First-principles data

Within PBEsol, Mo/Ag(2 ML)/Mo(110) with the overlayer pseudomorphic, single adatom (remark: not checked against measurements; the added element's arrangement is assumed) is found to have a lowest hopping diffusion barrier of 0.326 eV and an Ea (exchange mechanism, adatom with surface atom) of 0.828 eV.